{"formula": "HfZrCo2Zn2", "sg": "Pm", "xc": "vdW-DF2", "remark": "doubtful: it includes the strain energy of another functional's geometry", "energy of mixing ΔE_mix (reference states: ZrCoZn and HfCoZn, both in space group Cmcm) [meV/atom]": 0.453}